DFT results

[ωB97M-V//ωB97X-D3(BJ)] gas-phase reaction RuCp2 + Si(OH)3(Si(OH)3) → Ru(Si(OH)3)Cp + Si(OH)3(cyclo[CHCHCHCHCH]), second reactant: a molecular model of an oxygen vacancy, which is an Si-Si bond; surface modeled: silica: Eckart-barrier tunneling enhancement factor at the highest saddle point at 100 °C = 1, Eckart-barrier tunneling enhancement factor at the highest saddle point at 200 °C = 1, Eckart-barrier tunneling enhancement factor at the highest saddle point at 300 °C = 1, Eckart-barrier tunneling enhancement factor at the highest saddle point at 400 °C = 1
[transition-state theory on optB88-vdW//r2SCAN+rVV10] β-phase Si₃N₄(0001) covered by 6.0 OH and 6.0 NH per nm², reaction O-H* + HfCpCl3 → O-HfCl3* + CpH (HfCpCl3 = trichloro(cyclopentadienyl)hafnium), supercell area 1.50 nm², p_gas = 10 Pa (remark: r2SCAN+rVV10 missed its lab check on sticking probabilities; includes a surface proton's move; the slab has a lower form; with estimated vibrations): log10 of the site-normalised net rate (s⁻¹) at 150 °C, parallel reactions not considered = -6.4, log10 of the site-normalised net rate (s⁻¹) at 250 °C, parallel reactions not considered = -5.5, log10 of the site-normalised net rate (s⁻¹) at 350 °C, parallel reactions not considered = -4.9, log10 of the site-normalised net rate (s⁻¹) at 450 °C, parallel reactions not considered = -4.4
[r²SCAN] Lu₅Si₃C (P6₃/mcm, #193): unit-cell edge length a = 8.192 Å, unit-cell edge length c = 6.204 Å
[GGA-PBEsol] α-cristobalite SiO2(101) with 4.9 single silanols per nm², band of the bend of OH bonded to In and Si (one mode per cell) at the reacting site after the step O-H* + InMe3 → O-InMe2* + CH4, 1.6 nm² cell (remark: such values missed their lab check in r2SCAN+rVV10; the product may have lower forms): harmonic frequency ω = 1078 cm⁻¹
[HSE06 on r2SCAN geometries] a-InGaZnO₄ at a low density of 5.24 g/cm³, O atom (bonded to 2 Ga and 1 Zn; 2.82 Å from the defect) at an O vacancy holding one H (charge +1; as H on metal; the missing O was bonded to 2 Ga and 1 Zn; nearest metals Ga at 1.9 Å, Zn at 2.7 Å, Ga at 3.1 Å, Zn at 3.2 Å and Ga at 3.3 Å) (remark: such values missed their lab check; a learned potential made the glass): ¹⁷O NMR quadrupolar coupling parameter C_Q = -4.97 MHz
[r2SCAN+rVV10] clean Si(001)-2×1, calculated in a cell of four dimers, reaction SiH2Cl2(g) → SiHCl2* + H* (dissociative adsorption) at the two atoms of one dimer (bare Si and bare Si), 1.18 nm² cell (remark: not checked against measurements): binding energy before reaction (negative if bound) = -0.45 eV, reaction energy relative to the separated reactants = -2.48 eV
[r2SCAN-D4//ωB97X-D3(BJ)] the gas-phase dissociative electron attachment e⁻ + CH3CF=CH2 → CH2CFCH2⁻ + H, parent molecule: 2-fluoropropene (remark: not checked against measurements): thermochemical threshold at 0 K = 2.79 eV
[r²SCAN] SiC (P6₃mc, #186), 4H polytype, uniaxial strain perpendicular to (0001), fixed lateral lattice parameters: tension-positive in-plane direct stress along [21̄1̄0] at the highest stress reached = 2.15 GPa, normal stress along the in-plane direction transverse to [21̄1̄0] at the highest stress (tensile positive, compressive negative) = 2.15 GPa, shortest interatomic distance d(Si–C) at the highest stress for pairs that were neighbours before straining = 1.9 Å, max. Si-C interatomic distance at max. stress (zero-strain neighbor list) = 2.24 Å
[HSE] monoclinic ZrO₂ (P2₁/c, #14), Tc_Zr center, most favourable atomic arrangement for each defect charge (remark: not checked against measurements): charge-state +1 relaxation volume, Fermi level pinned to the valence band edge = -6.2 Å^3, defect relaxation volume in charge state +1 at EF = E_CBM = -6.8 Å^3
[CCSD(T)//PBE0-D3(BJ)] gas-phase reaction Ru(PF3)3 → Ru(PF3)2 + PF3 (remark: a ground state's spin is unsure): bond dissociation enthalpy, ΔH_298 = 153.7 kJ/mol
[PBEsol on HSE06 geometries] C (Fd3̄m, #227), Cᵢ center, charge +1, spin 1/2, about D2 symmetry, nucleus: C with 4 C at 1.49 to 1.55 Å, 2.23 Å from the atom with the most spin, mean of 4 alike: isotropic HFCC for ¹³C = 22.7 MHz, dipolar ¹³C hyperfine coupling constant T (A∥ = a_iso + 2T) = 4.04 MHz, spin density integrated over the atom's Voronoi cell = 0.031 electrons
[r²SCAN] Ge dangling bond (backed by two Si and one Ge) with added F near the interface of SiO2 on relaxed Si0.25Ge0.75(001), in the Si₀.₂₅Ge₀.₇₅, 0.9 Å away from interface 1 (remark: one site in one model; the site was built around H, so may be tight; a lower structure may be missing; not checked against measurements): binding energy (positive if bound) relative to interstitial F 8.6 Å into the Si0.25Ge0.75 (Fermi level at the VBM of Si0.25Ge0.75) = 2.28 eV, binding energy (positive if bound) relative to interstitial F 8.6 Å into the Si0.25Ge0.75 (Fermi level at mid-gap of Si0.25Ge0.75) = 1.82 eV, binding energy (positive if bound) relative to interstitial F 8.6 Å into the Si0.25Ge0.75 (Fermi level at the CBM of Si0.25Ge0.75) = 1.35 eV
[RPBE//rev-vdW-DF2] c-[CH(O)CH₂CHCHCHCH]* + O* → c-[CCHCH₂CH(O)CHCH]* + OH* on Ru(101̄5) (remark: not checked against measurements): ΔEr (each adsorbed species calculated separately) = 0.67 eV
[ωB97M-V/SMD//B3LYP-D4] the aqueous cleavage of the Si-H bond of SiH(SiH3)2-H (a cluster model of silicon) by water (helped by F⁻), 3 further explicit waters, etchant at 1 mol/L, associative path (remark: this method missed its lab check): electronic energy of the pre-reaction complex with respect to the separated reactants = -27.9 kJ/mol, electronic energy of the first transition state (Si–O bond formation with 2 hydrogen transfers) with respect to the isolated reactants = 53.0 kJ/mol, ΔEel(separated reactants → intermediate adduct) = 38.9 kJ/mol, electronic energy of the second transition state relative to the separated reactants (Si-H breaks and 2 H transfers) = 73.1 kJ/mol, electronic energy of the post-reaction complex with respect to the separated reactants = -53.6 kJ/mol
[rev-vdW-DF2] Al(CH₃)Cl₂ on the (211) surface of rhodium (remark: this method missed its lab check; some starts fell apart, so it may be short-lived): ΔE_ads (negative for stable adsorption) = -2.78 eV, formation energy referenced to solid Al and gas-phase CH₄, HCl and H₂ = -4.31 eV
[PBEsol ΔSCF on r2SCAN geometries] amorphous ZrO2 between TiN(001) electrodes, O atom (bonded to 3 Zr at 2.06 to 2.21 Å; 4.3 Å into the amorphous ZrO2 from the electrode's outer plane) in a stack (remark: atoms' shifts narrowly missed their lab check; one small model of the interface; the stack has a lower, rebuilt form; the oxide's binding energies are probably too high): O 1s binding energy relative to the Fermi level, calibrated to one measured line = 530.95 eV
[RPBE] Ru monomer on Ta(110) with a quarter of the first-layer atoms replaced by Ag (remark: the same calculation in r2SCAN+rVV10 missed its lab check on metal adatoms; the added element's arrangement is assumed): adatom binding energy relative to the free atom (negative = bound) = -6.028 eV
[LC-ωPBE-D3(BJ)/SMD//B3LYP-D4] F⁻-promoted hydrolytic rupture of the silicon–silicon bond in a SiH₂(SiH₃)-SiH₃ cluster representing silicon in aqueous medium, direct reaction in 1 M etchant without forming an adduct, 3 extra explicit solvent waters (remark: this method missed its lab check): ΔG(separated reactants → reactant complex) at 25 °C = 29.7 kJ/mol, Gibbs free energy of the intermediate (bond cleaved, new group on the central atom) relative to the separated reactants at 25 °C = 115.8 kJ/mol, ΔG of TS2 vs. separated reactants (H transfer, 25 °C) = 117.5 kJ/mol, relative free energy of the product complex (PC) at 25 °C, with the sum of the isolated reactants set to zero = -27.8 kJ/mol
[r2SCAN on HSE06 geometries] monoclinic HfO2 (P21/c), C on O's site next to interstitial F, charge 0, spin 1/2, on the O site with 3 Hf at a mean 2.08 Å, about C1 symmetry, nucleus: Hf with 7 O at 2.09 to 2.27 Å and 1 C at 2.21 Å, 2.21 Å from the atom with the most spin (remark: a lower, rearranged state exists): spin density integrated over the atom's Voronoi cell = -0.014 electrons
[PBEsol + Landauer transport] [11̄0] Σ3 asymmetric tilt GB of face-centered cubic Cu, boundary plane (552)/(112) (remark: the same calculation in r2SCAN missed its lab check): ASR (area-specific resistance) = 0.0944 fΩ m², ⟨R⟩ for electrons impinging from the (552) grain = 10.6 %, ⟨R⟩ for electrons impinging from the (112) grain = 8.83 %, Landauer conductance divided by cross-sectional area = 1.029 ×10¹⁵ S/m²
[r2SCAN on r2SCAN+rVV10 geometries] hydroxylated wurtzite ZnO(0001), with 5.6 bridging OH per nm², surface O atom (bonded to H and Zn, and to Hf of the adsorbate; donating an H bond to O; 0.6 Å above the adsorbate-free surface's top heavy atom) beside the adsorbed product of the step O-H* + HfCl4 → O-HfCl3* + HCl, coverage 0.92 per nm² (remark: the slab has an unscreened polarization field; the product may have lower forms): ground-state Bader charge of O = -1.32 e, net Bader charge of the core-ionized oxygen atom, core-hole charge included = -0.80 e
[r²SCAN] alpha-Al2O3 (R-3c), La on Al's site next to interstitial O, charge +1, C1 symmetry, local vibrational mode: the only one, mainly a stretch of O-O: fraction of the mode's kinetic energy localized on the defect's O atom = 0.49, squared amplitude of the normalized mass-weighted eigenvector on one O atom at a distance of 1.35 Å from the defect O = 0.47, angle between the c axis and the displacement of the defect O atom = 77 degrees
[PBE0-D3(BJ)/SMD//B3LYP-D4 with no outer waters and a literature proton hydration energy] the aqueous equilibrium [Mn(NH3)3(H2O)3]²⁺ ⇌ [Mn(NH3)3(OH)(H2O)]⁺ + H2O + H⁺ (remark: the same calculation in ωB97M-V/SMD missed its lab check; the method's mean absolute error on like measurements is 4.1 log units): acidity constant pK_a at 25 °C = 12.4
[GGA-PBEsol] w-Al₀.₇₅Sc₀.₂₅N:Y with Y at 4.17% of cation sites, relaxed lattice parameters and positions (zero stress), one Al₃₄Sc₁₂Y₂N₄₈ SQS, no configurational averaging (remark: the same calculation in r2SCAN+rVV10 missed its lab check): ε∞,⊥ = 5.35, ion-clamped dielectric constant parallel to c = 5.59
[PW6B95-D3(BJ)//ωB97X-D3(BJ)] gas-phase insertion Co(tmeda)Cl2 + SiCl2 → Co(SiCl3)(tmeda)Cl, tmeda: tetramethylethylenediamine (remark: the same calculation in ωB97M-V missed its lab check on transition metals' reaction enthalpies): ΔH_rxn at 298 K = -131.3 kJ/mol
[r2SCAN-D4//ωB97X-D3(BJ)] the gas-phase dissociation CHF=CH → CHFC + H, parent molecule: 2-fluorovinyl radical (remark: not checked against measurements): bond cleavage energy at 0 K = 4.39 eV
[GGA-PBEsol] Ag (Fm3̄m, #225), adsorbed S* on the (111) facet, hcp-hollow S, 3-fold coordinated by terrace Ag in the middle of a terrace 14.1 Å across, non-reconstructed (557) slab with close-packed A-type edges (square microfacets), 8.6 Å of step per S atom (remark: not checked against measurements; sensitive to the k-mesh): relative energy ΔE with respect to the most favorable terrace site = 0.15 eV
[HSE] O2 on P's site in free-standing monolayer phosphorene (remark: such values missed their lab check): E(+1/0) - E_VBM = -0.03 eV, E_CBM - E(+1/0) = 1.62 eV, ε(+1/0) − E_vac = -5.49 eV, E(0/−1) - E_VBM = 1.27 eV, E_CBM - E(0/−1) = 0.33 eV, ε(0/-1) − E_vac = -4.19 eV
[ωB97M-V without VV10//ωB97X-D3(BJ)] gaseous SiH(NsBu2), name: (di-sec-butylamido)hydridosilicon: permanent electric dipole moment = 2.22 D
[r²SCAN] Ni interstitial in hydrogenated amorphous silicon nitride (a-SiN:H, 20 at.% H), charge q = 0, average of all cells (remark: the glass is a bond-switching model): Q_Bader(Ni) at the initial minimum of the migration path = -0.08 e, M_tot (initial state of migration) = 0 Bohr magnetons, distance from Ni to its nearest atom at the start of migration = 1.51 Å, host strain energy at the start of the migration path = 2.54 eV
[transition-state theory on CCSD(T)//PBE0-D3(BJ)] gas-phase reaction SbH2(NMe2) → SbH3 + MeN=CH2 (remark: not checked against measurements): base-10 logarithm of the high-pressure limiting rate constant (in s⁻¹) at 200 °C = -18.8, base-10 logarithm of the high-pressure limiting rate constant (in s⁻¹) at 300 °C = -13.2, base-10 logarithm of the high-pressure limiting rate constant (in s⁻¹) at 400 °C = -9.3
[rev-vdW-DF2] atomic H adsorbed on Ni-terminated δ-Ni2Si(100) (axes b < a < c): sum of net atomic Bader charges over the adsorbate = -0.22 e, adsorption-induced work function change at a coverage of one adsorbate per 1.05 nm² = 0.05 eV, ω_max of the adsorbate (harmonic) = 1289 cm⁻¹